Relaxed structures from a DFT study of these cases:
- Si on Ga's site with added H near the interface of Al2SiO5 on GaN(0001)
- Si on Ga's site near the interface of Al2SiO5 on GaN(0001)

They can include metastable forms and reference structures, such as a clean host or a free molecule. Learned potentials proposed many of the starting structures, and made any amorphous part.

A periodic cell (Al30Ga74H5N75O76Si16, charge +2), relaxed in r2SCAN:
276
Lattice="11.4785 0 0 -0.4415 11.47 0 0.5053 -0.5656 23.5528" pbc="T T T"
N 3.588 0.925 0.032
N 4.971 6.281 0.022
N 7.242 8.61 0.046
N 0.996 10.137 0.042
N 0.468 1.666 0.06
N 2.695 3.963 0.091
N 8.078 5.554 0.086
N 10.286 7.848 0.067
N 9.384 10.874 0.077
Ga 8.461 0.728 0.488
Ga 5.386 1.489 0.491
Ga 7.574 3.731 0.54
Ga 3.626 7.544 0.501
Ga 5.851 9.839 0.549
Ga 10.686 3.006 0.636
Ga 4.504 4.501 0.563
Ga 1.415 5.296 0.621
Ga 9.884 6.006 0.601
Ga 6.71 6.835 0.604
Ga 2.817 10.556 0.579
Ga 2.24 2.188 0.681
Ga 0.585 8.337 0.654
Ga 8.943 9.086 0.714
Ga -0.329 11.381 0.71
N 8.473 0.688 2.481
N 5.396 1.443 2.484
N 7.6 3.741 2.522
N 5.849 9.881 2.534
N 2.292 2.191 2.615
N 10.691 2.98 2.592
N 4.507 4.489 2.579
N 1.428 5.295 2.588
N 9.828 6.041 2.571
N 6.731 6.813 2.606
N 3.612 7.569 2.559
N 0.563 8.335 2.595
N 8.949 9.102 2.64
N 2.758 10.619 2.556
N -0.344 11.378 2.634
Ga 4.947 6.289 2.998
Ga 5.845 3.215 3.15
Ga 6.721 0.19 3.161
Ga 3.643 0.925 3.189
Ga 0.526 1.698 3.242
Ga 8.916 2.464 3.166
Ga 2.734 3.989 3.182
Ga 11.141 4.763 3.206
Ga 8.06 5.516 3.169
Ga 1.871 7.06 3.225
Ga 10.275 7.818 3.223
Ga 7.163 8.611 3.192
Ga 4.083 9.356 3.164
Ga 1.004 10.119 3.23
Ga 9.354 10.902 3.217
N 6.725 0.181 5.133
N 8.925 2.465 5.13
N 5.845 3.214 5.128
N 8.065 5.517 5.148
N 3.632 0.936 5.158
N 0.535 1.694 5.196
N 2.727 3.978 5.162
N 11.148 4.757 5.16
N 4.951 6.292 5.231
N 1.854 7.063 5.19
N 10.265 7.83 5.179
N 7.168 8.612 5.165
N 4.072 9.371 5.151
N 0.989 10.124 5.186
N 9.369 10.896 5.17
Ga 4.482 4.386 5.745
Ga 6.829 6.836 5.741
Ga 11.573 -0.087 5.832
Ga 8.489 0.692 5.793
Ga 5.395 1.433 5.78
Ga 2.296 2.19 5.816
Ga 10.687 2.974 5.787
Ga 7.61 3.726 5.771
Ga 1.421 5.266 5.801
Ga 9.842 6.037 5.778
Ga 3.561 7.653 5.779
Ga 0.538 8.356 5.828
Ga 8.945 9.117 5.797
Ga 5.834 9.881 5.793
Ga 2.744 10.639 5.823
H 4.967 6.264 6.254
N 8.498 0.687 7.743
N 5.372 1.493 7.729
N 10.696 2.977 7.737
N 7.598 3.733 7.72
N 1.427 5.273 7.742
N 9.805 6.045 7.72
N 5.822 9.879 7.741
N 11.57 -0.1 7.8
N 2.324 2.217 7.787
N 4.535 4.661 7.761
N 6.555 6.756 7.757
N 3.749 7.459 7.783
N 0.589 8.35 7.782
N 8.916 9.076 7.752
N 2.758 10.594 7.79
Ga 6.717 0.218 8.349
Ga 8.039 5.518 8.321
Ga 3.643 0.916 8.428
Ga 0.523 1.699 8.404
Ga 8.941 2.468 8.385
Ga 5.833 3.265 8.382
Ga 2.738 4.02 8.414
Ga 11.135 4.756 8.369
Si 4.942 6.282 8.417
Ga 1.883 7.037 8.404
Ga 10.279 7.822 8.376
Ga 7.136 8.598 8.375
Ga 4.089 9.33 8.445
Ga 9.346 10.865 8.437
Ga 0.991 10.137 8.49
N 8.07 5.55 10.231
N 4.94 6.26 10.183
N 6.708 0.235 10.262
N 8.945 2.492 10.338
N 5.809 3.277 10.312
N 11.162 4.756 10.309
N 1.892 7.049 10.318
N 10.308 7.815 10.306
N 7.134 8.574 10.298
N 3.638 0.91 10.391
N 0.501 1.695 10.36
N 2.74 4.013 10.364
N 4.072 9.296 10.381
N 9.306 10.854 10.411
N 0.979 10.17 10.495
Ga 2.283 2.203 10.897
Ga 7.601 3.794 10.868
Ga 9.831 6.043 10.866
Ga 6.727 6.786 10.869
Ga 5.843 9.897 10.911
Ga 8.436 0.713 10.978
Ga 5.403 1.467 10.951
Ga 10.695 3.006 10.995
Ga 4.494 4.504 11.047
Ga 1.419 5.298 10.982
Ga 0.579 8.324 10.959
Ga 8.908 9.02 11.016
Ga 11.484 -0.061 11.064
Ga 3.622 7.532 11.086
Ga 2.81 10.589 11.141
H 8.977 8.618 12.484
O 6.773 6.383 12.638
O 6.028 10.403 12.599
O 2.231 2.101 12.749
O 7.561 3.831 12.706
O 9.773 5.675 12.697
O 8.355 1.091 12.836
O 5.457 1.82 12.798
O 3.586 7.004 12.828
O 0.995 8.173 12.754
O 11.089 0.376 12.906
O 11.095 3.16 12.886
O 4.171 4.171 12.899
O 1.166 5.453 12.865
O 3.314 10.377 12.891
Al 7.113 2.259 13.423
Al 0.613 1.784 13.528
Al 11.115 4.835 13.509
Al 8.168 5.43 13.512
Al 3.864 2.225 13.609
Al 2.162 6.65 13.779
Al 9.506 0.18 13.893
O 8.139 10.088 14.01
Si 6.45 10.091 14.091
Si 0.556 8.812 14.184
Al 6.316 7.05 14.251
Si 4.284 4.758 14.444
O 10.489 8.847 14.444
O 1.322 10.205 14.435
Si 2.872 10.772 14.383
O 3.461 0.87 14.62
O 8.092 7.037 14.568
O 5.902 8.659 14.57
O 5.572 5.59 14.836
Al 8.83 8.62 14.844
O 8.78 4.481 14.865
O 7.122 2.413 15.088
O 4.084 3.245 15.124
O 2.961 5.52 15.088
O 1.174 7.539 15.076
O 6.48 -0.274 15.161
O 0.795 1.747 15.197
O 11.198 5.258 15.277
O 9.736 0.758 15.466
O 3.553 10.27 15.846
Si 9.764 4.764 16.043
Al 0.104 6.766 16.432
O 8.609 9.204 16.418
Al 1.07 0.846 16.584
Si 6.685 2.45 16.584
Al 5.616 -0.365 16.652
O 5.314 1.536 16.841
Al 3.637 2.419 16.765
O 10.109 3.387 16.88
O 0.763 10.598 16.878
Al 9.5 1.362 17.016
O 1.777 3.528 16.99
Al 2.783 5.063 16.971
O 9.681 6.13 16.953
O 6.63 3.905 17.227
O 2.701 0.994 17.298
O 1.465 6.197 17.421
O 11.158 8.169 17.381
Al 2.658 10.65 17.395
O 7.784 1.614 17.533
Al 0.24 3.26 17.729
O 4.026 3.913 17.738
O 3.895 6.634 17.691
O 6.705 6.8 17.738
Si 8.144 9.701 17.83
O 6.531 10.134 17.756
O 11.309 1.403 17.893
Si 0.39 9.438 17.968
O 9.374 -0.281 18.219
Al 8.428 6.749 18.228
O 2.024 9.071 18.195
O 4.214 10.819 18.215
Al 2.412 7.344 18.445
Si 5.317 6.918 18.528
Al 5.575 4.102 18.592
O 8.441 8.455 18.838
O 11.321 4.11 19.2
Al 5.445 10.079 19.219
O 11.245 10.196 19.216
Al 10.75 0.149 19.254
O 8.819 5.321 19.275
O 4.962 8.314 19.308
Al 7.537 1.731 19.383
O 9.158 2.551 19.472
O 6.2 2.83 19.645
O 5.381 5.599 19.558
Si 9.75 4.102 19.675
O 7.102 0.079 19.959
O 2.085 6.965 20.049
O 10.678 0.9 20.908
O 5.353 10.035 21.089
O 1.752 -0.367 21.305
O 1.414 2.566 21.306
O 10.106 3.83 21.308
O 2.334 4.722 21.31
O 9.394 7.288 21.306
O 7.653 1.964 21.356
O 4.609 2.595 21.428
O 6.358 7.492 21.357
O 2.931 9.042 21.369
O 8.048 9.86 21.354
Al 9.43 2.146 21.526
Si 6.236 2.928 21.505
Al 0.46 4.229 21.542
O 6.684 4.475 21.524
Al 5.667 5.874 21.483
O 0.311 6.034 21.48
Si 2.409 6.351 21.492
O 4.051 6.675 21.533
Al 4.612 8.438 21.499
O 0.231 8.654 21.455
Si 6.761 10.808 21.476
Al 7.939 8.139 21.681
Al 0.827 0.989 21.752
Al 3.048 3.197 21.787
Si 1.522 9.595 21.811
Si 10.881 7.318 21.857
H 4.045 0.362 22.564
H 8.549 5 22.617
H 9.893 10.231 22.61
N 7.182 -0.343 23.26
N 9.466 1.936 23.431
N 6.316 2.687 23.433
N 2.311 6.521 23.383
N 11.695 4.17 23.509
N 4.632 8.742 23.496

A periodic cell (Al30Ga74H5N75O76Si16, charge +2), relaxed in r2SCAN:
276
Lattice="11.4785 0 0 -0.4415 11.47 0 0.5053 -0.5656 23.5528" pbc="T T T"
N 3.585 0.932 0.019
N 4.965 6.277 0.019
N 7.242 8.606 0.021
N 0.981 10.142 0.027
N 0.463 1.665 0.057
N 2.69 3.955 0.07
N 8.073 5.546 0.073
N 10.27 7.844 0.052
N 9.376 10.873 0.079
Ga 8.456 0.727 0.494
Ga 5.383 1.49 0.494
Ga 7.564 3.731 0.547
Ga 3.625 7.532 0.49
Ga 5.862 9.839 0.527
Ga 2.801 10.568 0.546
Ga 10.678 3.004 0.635
Ga 4.498 4.493 0.556
Ga 1.403 5.273 0.598
Ga 9.874 5.999 0.596
Ga 6.712 6.832 0.592
Ga 0.564 8.344 0.628
Ga 2.236 2.191 0.68
Ga 8.931 9.083 0.711
Ga -0.34 11.384 0.71
N 8.473 0.691 2.484
N 5.394 1.44 2.488
N 7.592 3.742 2.529
N 4.502 4.466 2.538
N 5.875 9.893 2.506
N 2.735 10.645 2.522
N 2.285 2.197 2.615
N 10.683 2.974 2.591
N 1.411 5.261 2.56
N 9.826 6.037 2.57
N 6.751 6.814 2.562
N 0.53 8.352 2.566
N 8.937 9.102 2.638
N -0.351 11.38 2.634
N 3.611 7.566 2.664
Ga 5.006 6.228 3.061
Ga 1.777 7.032 3.137
Ga 4.101 9.437 3.07
Ga 6.726 0.197 3.167
Ga 3.637 0.938 3.192
Ga 0.522 1.7 3.246
Ga 8.909 2.466 3.17
Ga 5.834 3.216 3.166
Ga 2.747 3.99 3.192
Ga 11.126 4.751 3.209
Ga 8.054 5.521 3.182
Ga 10.253 7.818 3.225
Ga 7.156 8.593 3.201
Ga 0.996 10.123 3.224
Ga 9.348 10.899 3.221
Ga 3.619 7.585 5.018
N 6.719 0.184 5.138
N 8.921 2.464 5.134
N 5.822 3.243 5.146
N 4.966 6.27 5.079
N 1.82 7.048 5.13
N 4.082 9.403 5.088
N 3.628 0.929 5.16
N 0.541 1.694 5.2
N 2.753 3.995 5.172
N 11.139 4.757 5.162
N 8.033 5.533 5.163
N 10.267 7.828 5.181
N 7.146 8.581 5.176
N 0.992 10.117 5.18
N 9.364 10.884 5.175
Ga 11.573 -0.092 5.83
Ga 8.486 0.689 5.794
Ga 5.388 1.456 5.779
Ga 2.311 2.206 5.815
Ga 10.685 2.972 5.788
Ga 7.6 3.731 5.769
Ga 4.509 4.527 5.774
Ga 1.424 5.26 5.792
Ga 9.815 6.037 5.777
Ga 6.689 6.797 5.771
Ga 0.55 8.349 5.824
Ga 8.925 9.096 5.797
Ga 5.835 9.872 5.785
Ga 2.747 10.621 5.819
H 3.84 7.436 7.002
N 8.502 0.678 7.745
N 5.375 1.48 7.732
N 10.701 2.969 7.739
N 7.603 3.725 7.725
N 1.435 5.269 7.74
N 9.812 6.037 7.723
N 5.821 9.865 7.742
N 11.576 -0.11 7.8
N 2.328 2.215 7.79
N 4.545 4.654 7.794
N 6.556 6.741 7.79
N 0.596 8.34 7.781
N 8.914 9.066 7.756
N 2.764 10.583 7.791
N 3.771 7.438 8.012
Ga 6.723 0.208 8.35
Ga 8.051 5.508 8.326
Ga 3.645 0.914 8.428
Ga 0.529 1.692 8.403
Ga 8.945 2.461 8.385
Ga 5.841 3.246 8.385
Ga 2.747 4.015 8.422
Ga 11.139 4.747 8.368
Ga 1.847 7.018 8.441
Ga 10.278 7.815 8.376
Ga 7.138 8.583 8.385
Ga 9.35 10.856 8.435
Si 5.001 6.22 8.48
Ga 4.104 9.369 8.495
Ga 0.995 10.129 8.493
N 8.082 5.54 10.24
N 4.966 6.23 10.239
N 6.715 0.221 10.266
N 8.953 2.482 10.341
N 5.818 3.259 10.319
N 11.172 4.747 10.312
N 1.894 7.038 10.347
N 10.315 7.807 10.309
N 7.14 8.565 10.312
N 3.643 0.899 10.393
N 0.508 1.686 10.361
N 2.748 4.004 10.376
N 4.081 9.292 10.417
N 9.312 10.847 10.412
N 0.985 10.161 10.502
Ga 2.289 2.193 10.901
Ga 7.609 3.783 10.872
Ga 9.842 6.033 10.871
Ga 6.748 6.777 10.898
Ga 5.857 9.889 10.935
Ga 8.443 0.706 10.98
Ga 5.409 1.452 10.956
Ga 10.702 2.997 10.996
Ga 1.426 5.283 11.002
Ga 0.581 8.318 10.976
Ga 8.918 9.014 11.021
Ga 11.489 -0.068 11.067
Ga 4.506 4.48 11.07
Ga 3.633 7.518 11.11
Ga 2.812 10.585 11.16
H 8.994 8.621 12.491
O 6.029 10.404 12.62
O 7.567 3.825 12.71
O 9.782 5.669 12.705
O 6.793 6.379 12.665
O 8.359 1.085 12.839
O 5.457 1.812 12.803
O 2.237 2.089 12.754
O 0.994 8.17 12.77
O 11.093 0.369 12.91
O 11.101 3.153 12.889
O 4.173 4.161 12.918
O 1.171 5.444 12.882
O 3.588 7.002 12.853
O 3.316 10.378 12.908
Al 7.115 2.252 13.424
Al 0.618 1.777 13.531
Al 11.119 4.824 13.52
Al 8.179 5.422 13.522
Al 3.867 2.221 13.619
Al 2.163 6.645 13.797
Al 9.51 0.177 13.9
O 8.145 10.084 14.021
Si 6.456 10.088 14.108
Si 0.558 8.81 14.199
Al 6.33 7.042 14.278
O 1.323 10.205 14.448
Si 2.871 10.772 14.398
Si 4.285 4.753 14.461
O 10.493 8.846 14.463
O 3.463 0.87 14.637
O 8.106 7.028 14.594
O 5.916 8.653 14.586
O 8.788 4.467 14.872
O 5.571 5.586 14.854
Al 8.834 8.617 14.859
O 7.113 2.41 15.089
O 4.083 3.24 15.138
O 2.959 5.513 15.103
O 1.177 7.538 15.091
O 6.484 -0.279 15.178
O 0.796 1.745 15.201
O 11.199 5.255 15.287
O 9.737 0.76 15.473
O 3.551 10.268 15.86
Si 9.766 4.761 16.052
Al 0.1 6.763 16.44
O 8.607 9.205 16.432
Al 1.066 0.848 16.591
Si 6.679 2.448 16.585
Al 5.612 -0.368 16.664
O 5.31 1.533 16.85
Al 3.636 2.414 16.775
O 10.11 3.388 16.896
O 0.756 10.599 16.885
Al 9.496 1.362 17.024
O 1.769 3.525 17.005
Al 2.777 5.058 16.982
O 9.68 6.128 16.96
O 6.624 3.904 17.227
O 2.695 0.993 17.309
O 1.459 6.192 17.432
O 11.153 8.166 17.389
Al 2.652 10.651 17.406
O 7.778 1.61 17.532
Al 11.716 3.257 17.748
O 4.021 3.91 17.747
O 3.889 6.635 17.694
O 6.696 6.801 17.742
Si 8.137 9.7 17.842
O 6.523 10.128 17.766
O 11.305 1.401 17.902
Si 0.383 9.438 17.973
O 9.363 -0.281 18.23
Al 8.421 6.746 18.231
O 2.017 9.073 18.202
O 4.207 10.821 18.227
Al 2.407 7.346 18.446
Si 5.309 6.918 18.533
Al 5.573 4.101 18.595
O 8.43 8.451 18.848
O 11.318 4.107 19.224
Al 5.437 10.08 19.228
O 11.231 10.192 19.219
Al 10.741 0.148 19.261
O 8.807 5.312 19.271
O 4.95 8.313 19.316
Al 7.533 1.726 19.382
O 9.156 2.543 19.463
O 6.201 2.83 19.643
O 5.371 5.599 19.561
Si 9.736 4.094 19.676
O 7.086 0.077 19.959
O 2.084 6.973 20.052
O 10.668 0.899 20.914
O 5.351 10.03 21.099
O 1.742 -0.366 21.29
O 7.651 1.959 21.349
O 1.407 2.56 21.291
O 10.086 3.828 21.309
O 2.329 4.717 21.298
O 9.39 7.28 21.283
O 8.045 9.861 21.344
O 4.604 2.582 21.416
O 6.35 7.489 21.351
O 0.226 8.648 21.443
O 2.929 9.051 21.373
Al 9.423 2.142 21.536
Si 6.231 2.921 21.504
Al 0.449 4.222 21.518
O 6.672 4.471 21.523
Al 5.657 5.871 21.485
O 0.316 6.034 21.477
Si 2.396 6.345 21.491
O 4.039 6.674 21.542
Al 4.606 8.432 21.491
Si 6.758 10.809 21.476
Al 7.936 8.136 21.66
Al 0.821 0.989 21.75
Al 3.043 3.189 21.77
Si 10.872 7.314 21.845
Si 1.511 9.597 21.798
H 4.051 0.391 22.551
H 8.552 4.981 22.604
H 9.883 10.232 22.611
N 7.179 -0.343 23.257
N 9.457 1.933 23.437
N 6.312 2.682 23.423
N 2.302 6.515 23.391
N 11.681 4.163 23.491
N 4.625 8.736 23.512

A periodic cell (Al30Ga74H5N75O76Si16, charge +2), relaxed in r2SCAN:
276
Lattice="11.4785 0 0 -0.4415 11.47 0 0.5053 -0.5656 23.5528" pbc="T T T"
N 3.586 0.912 0.01
N 4.965 6.275 0.023
N 7.243 8.61 0.034
N 0.995 10.134 0.043
N 0.462 1.657 0.054
N 2.697 3.963 0.116
N 8.082 5.556 0.061
N 10.284 7.846 0.067
N 9.382 10.868 0.079
Ga 8.462 0.723 0.487
Ga 5.384 1.471 0.462
Ga 7.592 3.735 0.515
Ga 3.623 7.546 0.502
Ga 10.688 3.003 0.634
Ga 4.508 4.509 0.577
Ga 1.402 5.31 0.605
Ga 9.879 6.005 0.602
Ga 6.713 6.833 0.591
Ga 5.852 9.827 0.552
Ga 2.819 10.546 0.581
Ga 2.236 2.165 0.658
Ga 0.582 8.336 0.657
Ga 8.937 9.08 0.719
Ga -0.333 11.374 0.712
N 8.472 0.685 2.481
N 5.395 1.403 2.45
N 7.634 3.744 2.492
N 3.594 7.583 2.517
N 5.848 9.863 2.537
N 2.281 2.157 2.589
N 10.7 2.978 2.591
N 1.399 5.314 2.567
N 9.819 6.041 2.572
N 6.749 6.818 2.562
N 0.56 8.331 2.599
N 8.947 9.098 2.644
N 2.756 10.614 2.557
N -0.349 11.37 2.636
N 4.508 4.487 2.681
Ga 5.911 3.146 3.055
Ga 2.645 3.964 3.094
Ga 4.965 6.377 3.061
Ga 6.724 0.165 3.163
Ga 3.644 0.912 3.186
Ga 0.519 1.684 3.246
Ga 8.929 2.458 3.165
Ga 11.123 4.768 3.211
Ga 8.048 5.527 3.176
Ga 1.88 7.068 3.234
Ga 10.274 7.816 3.23
Ga 7.166 8.594 3.21
Ga 4.076 9.347 3.178
Ga 1.002 10.113 3.234
Ga 9.351 10.893 3.223
Ga 4.518 4.475 4.985
N 6.719 0.177 5.134
N 8.928 2.464 5.13
N 5.88 3.182 5.057
N 2.705 3.973 5.107
N 4.952 6.31 5.079
N 3.633 0.927 5.154
N 0.543 1.694 5.2
N 11.141 4.763 5.164
N 8.033 5.53 5.156
N 1.884 7.059 5.198
N 10.272 7.828 5.185
N 7.151 8.574 5.183
N 4.071 9.332 5.165
N 0.99 10.12 5.189
N 9.363 10.886 5.176
Ga 11.573 -0.093 5.832
Ga 8.485 0.689 5.791
Ga 5.389 1.444 5.773
Ga 2.315 2.199 5.812
Ga 10.69 2.976 5.787
Ga 7.609 3.735 5.759
Ga 1.426 5.272 5.792
Ga 9.815 6.041 5.778
Ga 6.69 6.787 5.771
Ga 3.653 7.549 5.798
Ga 0.558 8.345 5.829
Ga 8.928 9.096 5.797
Ga 5.831 9.867 5.789
Ga 2.753 10.613 5.821
H 4.444 4.771 6.983
N 8.495 0.695 7.743
N 5.369 1.506 7.724
N 10.694 2.985 7.739
N 7.588 3.743 7.715
N 1.427 5.279 7.742
N 9.796 6.051 7.723
N 5.821 9.887 7.746
N 11.568 -0.095 7.8
N 2.322 2.231 7.788
N 6.545 6.768 7.79
N 3.752 7.47 7.81
N 0.592 8.352 7.786
N 8.917 9.082 7.755
N 2.755 10.607 7.791
N 4.52 4.694 7.991
Ga 6.715 0.222 8.348
Ga 8.03 5.531 8.329
Ga 3.64 0.927 8.429
Ga 0.518 1.702 8.403
Ga 8.939 2.477 8.382
Ga 5.854 3.247 8.409
Ga 11.127 4.767 8.367
Ga 1.887 7.045 8.413
Ga 10.279 7.828 8.375
Ga 7.141 8.61 8.38
Ga 4.084 9.347 8.447
Ga 9.344 10.872 8.434
Ga 2.681 4.014 8.471
Si 4.956 6.365 8.482
Ga 0.99 10.142 8.489
N 8.066 5.561 10.241
N 4.946 6.3 10.24
N 6.704 0.249 10.264
N 8.943 2.504 10.338
N 5.809 3.288 10.333
N 11.161 4.767 10.311
N 1.893 7.059 10.33
N 10.307 7.824 10.307
N 7.137 8.59 10.307
N 3.635 0.925 10.393
N 0.501 1.704 10.361
N 2.729 4.022 10.405
N 4.068 9.312 10.388
N 9.305 10.867 10.41
N 0.977 10.18 10.496
Ga 2.279 2.207 10.916
Ga 7.603 3.805 10.88
Ga 9.83 6.053 10.87
Ga 6.737 6.807 10.898
Ga 5.842 9.91 10.915
Ga 8.435 0.725 10.976
Ga 5.399 1.475 10.964
Ga 10.695 3.016 10.995
Ga 1.411 5.315 11.003
Ga 0.576 8.335 10.962
Ga 8.912 9.034 11.018
Ga 11.482 -0.052 11.064
Ga 4.494 4.524 11.068
Ga 3.617 7.557 11.117
Ga 2.806 10.603 11.143
H 8.991 8.633 12.487
O 6.019 10.408 12.606
O 7.562 3.837 12.716
O 9.772 5.681 12.703
O 6.779 6.388 12.661
O 8.351 1.096 12.836
O 5.452 1.825 12.81
O 2.229 2.098 12.766
O 0.983 8.185 12.758
O 11.085 0.381 12.907
O 11.095 3.166 12.889
O 4.171 4.181 12.915
O 1.161 5.463 12.882
O 3.576 7.025 12.856
O 3.308 10.4 12.895
Al 7.112 2.263 13.429
Al 0.607 1.787 13.536
Al 11.11 4.838 13.519
Al 8.171 5.435 13.522
Al 3.862 2.229 13.623
Al 2.158 6.653 13.802
Al 9.502 0.184 13.893
O 8.135 10.092 14.011
Si 6.446 10.096 14.096
Si 0.551 8.821 14.189
Al 6.321 7.053 14.275
O 1.321 10.213 14.442
Si 2.869 10.781 14.39
Si 4.283 4.764 14.46
O 10.486 8.865 14.454
O 3.46 0.878 14.641
O 8.098 7.039 14.587
O 5.906 8.664 14.58
Al 8.829 8.628 14.849
O 8.786 4.479 14.869
O 5.569 5.596 14.856
O 7.119 2.417 15.094
O 4.083 3.25 15.136
O 2.956 5.521 15.102
O 1.165 7.547 15.084
O 6.477 -0.269 15.166
O 0.787 1.747 15.205
O 11.198 5.258 15.286
O 9.729 0.761 15.467
O 3.55 10.27 15.85
Si 9.764 4.763 16.051
Al 0.099 6.766 16.44
O 8.605 9.212 16.422
Al 1.066 0.843 16.588
Si 6.68 2.45 16.589
Al 5.611 -0.364 16.656
O 5.309 1.536 16.848
Al 3.631 2.416 16.771
O 10.105 3.386 16.888
O 0.758 10.595 16.882
Al 9.494 1.358 17.019
O 1.772 3.525 16.995
Al 2.778 5.06 16.981
O 9.68 6.129 16.959
O 6.624 3.904 17.234
O 2.694 0.992 17.308
O 1.46 6.196 17.427
O 11.151 8.167 17.391
Al 2.653 10.648 17.4
O 7.779 1.613 17.536
Al 11.715 3.255 17.733
O 4.018 3.908 17.748
O 3.891 6.628 17.693
O 6.701 6.798 17.737
Si 8.139 9.701 17.835
O 6.526 10.134 17.76
O 11.304 1.4 17.895
Si 0.386 9.435 17.974
O 9.369 -0.281 18.222
Al 8.424 6.747 18.231
O 2.021 9.069 18.198
O 4.209 10.819 18.22
Al 2.411 7.343 18.447
Si 5.314 6.913 18.527
Al 5.568 4.098 18.597
O 8.434 8.453 18.84
O 11.319 4.104 19.206
Al 5.439 10.074 19.218
O 11.241 10.194 19.22
Al 10.746 0.146 19.254
O 8.814 5.316 19.276
O 4.957 8.31 19.304
Al 7.531 1.731 19.386
O 9.152 2.548 19.476
O 5.379 5.597 19.559
O 6.192 2.826 19.651
Si 9.746 4.099 19.676
O 7.104 0.082 19.962
O 2.081 6.961 20.049
O 10.678 0.899 20.904
O 5.356 10.03 21.084
O 1.753 -0.371 21.303
O 1.418 2.563 21.314
O 10.102 3.827 21.308
O 2.334 4.721 21.318
O 9.394 7.284 21.301
O 8.054 9.855 21.341
O 7.648 1.971 21.364
O 4.607 2.598 21.442
O 6.358 7.488 21.353
O 2.93 9.04 21.366
Al 9.429 2.142 21.522
Si 6.233 2.931 21.505
Al 0.455 4.227 21.537
O 6.682 4.475 21.524
Al 5.663 5.872 21.482
O 0.306 6.03 21.477
Si 2.409 6.352 21.493
O 4.05 6.675 21.529
Al 4.612 8.436 21.501
O 0.231 8.65 21.455
Si 6.766 10.8 21.471
Al 0.825 0.985 21.747
Al 7.94 8.136 21.674
Al 3.047 3.2 21.802
Si 1.521 9.591 21.812
Si 10.879 7.315 21.857
H 4.035 0.333 22.542
H 8.567 5.007 22.593
H 9.891 10.222 22.612
N 7.187 -0.351 23.25
N 9.472 1.927 23.424
N 2.307 6.527 23.373
N 6.315 2.688 23.453
N 11.688 4.167 23.502
N 4.635 8.741 23.487
